Calculated properties

Crystal; Symmetry; System; Theory; Remark; Result
KBiSe2(11-20) surface; R3m; 6.3 Å film; GGA-PBEsol; -; ionization potential (IP) 4.4 eV
Hf2N2Se(11-20) surface; P63/mmc; 7.2 Å film; r2SCAN+D3(BJ)-ATM; -; ionization potential (IP) 6.2 eV
SnS2 (tin disulfide); R-3m; manganese at the tin position (site 2 of 2), 1 in 12; revTPSS; -; "net spin magnetisation per cell 3 Bohr magnetons; max. atomic spin moment ms 3.011 Bohr magnetons"
wolframite-type scandium tantalate; P2/c; selenium at the scandium position, 1 in 4; r²SCAN; -; substitution energy E_sub 10.9 eV
Ta5V3Mo4Os4; P-43m; -; SevenNet-l3i5 (machine-learned potential); -; "GH 45.29 GPa; polycrystalline Young's modulus (Hill) 127.7 GPa; highest Gamma-point phonon wavenumber of the calculated cell 234.3 cm-1; excess enthalpy over a mechanical mixture of Fm-3m Ta2MoOs and Fm-3m V2MoOs -7.951 meV/atom; VRH Poisson's ratio 0.410; polycrystalline longitudinal sound velocity 4.510 km/s"
LaYAgAl(110) surface; F-43m; 7.8 Å film; GGA-PBEsol; doubtful: the cell's symmetry or starting geometry may have kept it from a lower structure; work function Φ 3.4 eV
V3Mo(110) surface; Cmcm; 9.8 Å film; rev-vdW-DF2; -; density of states N(E) averaged over approximately EF ± 0.2 eV 1.362 states/eV per atom
Cu2HgGeSe2Te2; Fmm2; neutral vacancy on the germanium sublattice, 32-atom cell, from the pure elements; LDA; doubtful: it includes the strain energy of another functional's geometry; E_form 1.9 eV
Sb2Ga2O4SeS; I4mm; -; r²SCAN; doubtful: the cell and its end members may not have kept one structure; excess enthalpy over a mechanical mixture of P4mm SbGaO2S and P4mm SbGaO2Se 4.776 meV/atom
AlAsSiS; P3m1; two-dimensional structure, 2 layers; HSE06+D3; -; energy of cleavage 0.2 J m-2
RhAg8; I4/mmm; -; GGA-PBEsol; -; bulk elastic modulus 132 GPa
SnGe11; P1; arsenic at the germanium position (site 9 of 11), 1 in 33; HSE06; -; substitution energy E_sub 0.7 eV
TiAu3Zn3(0001) surface; R-3; 12.0 Å film; GGA-PBEsol; -; "density of states N(E) averaged over approximately EF ± 0.2 eV 0.589 states/eV per atom; spin polarization near the Fermi level 2.91 %; max. atomic spin moment ms 0.345 Bohr magnetons"
Fe8Si; I4/mmm; (100) surface, 10.9 Å film; rMS-RPBEl; -; theoretical bandgap 0.0 eV
La2Cu2O5; Pbam; -; r²SCAN; -; heat of formation -2.4 eV/atom
Hf2Zr2C3(001) surface; P-1; 16.8 Å film; MACE-MPA-0 (machine-learned potential); -; surface energy γ 1.8 J m-2